According to TM, rhombohedral YSc$_{2}$InN$_{4}$ (R3m, #160) has an enthalpy of formation of -1.4 eV per atom.

At the PBEsol level, PdAl2 (Fm-3m) shows an atomic volume of 17 Å3/atom.

According to HSE12s+SOC, rhombohedral Cs$_{3}$TeO$_{3}$F$_{3}$ (R3, #146) has a calculated energy gap of 5.2 eV.

According to WC, hexagonal Zr$_{2}$S (P6$_{3}$/mmc, #194) (under uniaxial strain of +1.5% in the [0001] direction) has an electronic density of states near the Fermi level (within about 0.2 eV) of 0.511 states/eV per atom.